Computed values

With r²SCAN, we obtain for a Zn atom (bonded to 4 O; 3.70 Å from the defect) at interstitial H (charge -1; as a hydroxyl; nearest metals Zn at 2.4 Å, Zn at 2.5 Å, Zn at 2.5 Å, Zn at 2.6 Å and Ga at 2.8 Å) in amorphous Ga-Zn oxide (Ga:Zn = 1:5) (remark: such values missed their lab check; a learned potential made the glass; metals trap two of the electrons, and in HSE06 such forms are almost never as stable as charge +1; includes a lasting rearrangement of the glass) a quadrupole coupling C_Q of ⁶⁷Zn of 15.6 MHz and a field-gradient asymmetry η of 0.52.
Calculations on a Zn atom (bonded to 4 O; 3.79 Å from the defect) at an O vacancy holding two H (charge 0; as two H on metals; the missing O was bonded to 4 Zn; nearest metals Zn at 1.8 Å, Zn at 2.1 Å, Zn at 2.4 Å, Zn at 2.8 Å and Ga at 3.4 Å) in amorphous multicomponent oxide with In, Ga and Zn cations in a mole ratio of 1:3:6 with HSE06 on r2SCAN geometries (remark: such values missed their lab check; a learned potential made the glass) yield a quadrupole coupling C_Q of ⁶⁷Zn of 17.7 MHz.